Computed values

Compound, Symmetry, Case, Theory, Result
Ti₅Cu₂Ni, I4/mmm, -, r2SCAN meta-GGA, average volume per atom 14.5 Å³ per atom
CaScIn₆, P4/mmm, -, optB88-vdW, D(E) averaged from about 0.4 eV below to about 0.4 eV above E_F 0.502 states/eV per atom
CuInTe₂, Pmn2₁, "(100) surface plane, slab thickness = 11.0 Å", HSE06 hybrid DFT, E_vac − E_CBM 3.88 eV
CoAgCu₆, P4/mmm, -, DFT (PBEsol), D(E) averaged from about 0.4 eV below to about 0.4 eV above E_F 0.709 states/eV per atom; DOS spin polarization near E_F -54.49 %; maximum local spin moment 1.253 Bohr magnetons